Computed values

gas-phase reaction Mo(NtBu)2(Me-amd)2 → Mo(NtBu)2(Me-amd) + Me-amd, Me-amd: N,N'-dimethylacetamidinato / PBE0-D3(BJ) / closest Mo···N distance to the leaving ligand in the undissociated reactant 2.089 Å / longest Mo–N distance to the leaving group in the reactant 2.424 Å / total WMBO to the leaving ligand 0.78 / q_Bader(leaving ligand) in the reactant -0.56 e / vertical electronic dissociation energy (unrelaxed fragments) 378 kJ/mol